DFT results

According to AM05, InPdRuCd in F-43m, #216 has a N(E) within ~0.2 eV of E$_F$ of 0.449 states/eV per atom, an average Fermi velocity of 4.940 10⁵ m/s, a G$_{VRH}$ of 64.01 GPa, a Hill-averaged Young's modulus of 169.4 GPa, an elastic modulus C$_{11}$ of 206.2 GPa and an elastic modulus C$_{12}$ of 136.9 GPa. According to DFT (LDA), ScTa2 in Fd-3m has a N(E) within ~0.2 eV of E$_F$ of 2.079 states/eV per atom. According to LAK, TiW$_3$C$_4$ in Pmm2, #25 has a N(E) within ~0.2 eV of E$_F$ of 0.497 states/eV per atom. At the DFT (LDA) level, Cu2GeS2Se in Imm2 (+1% biaxial strain in the (001) plane, other dimensions held) shows a N(E) within ~0.2 eV of E$_F$ of 0.060 states/eV per atom, an E$_{strained}$ − E$_{unstrained}$ of 2.142 meV per atom and a half-trace of the in-plane stress tensor (compression negative) of 1.753 GPa. According to DFT (r2SCAN), SnZr$_2$N in R-3m, #166 has a N(E) within ~0.2 eV of E$_F$ of 0.468 states/eV per atom and an average Fermi velocity of 5.985 10⁵ m/s. According to hybrid DFT (HSE06), AuCuTi in I4mm, #107 has a N(E) within ~0.2 eV of E$_F$ of 0.277 states/eV per atom, a DOS spin polarization near E$_F$ of 35.58 % and a maximum local spin moment of 0.535 μB. According to DFT (PBEsol), GeSe2 in P42/mnm has a N(E) within ~0.2 eV of E$_F$ of 0.480 states/eV per atom. At the MS1 level, CuCo$_2$Nb$_3$ in P-3m1, #164 shows a N(E) within ~0.2 eV of E$_F$ of 0.814 states/eV per atom.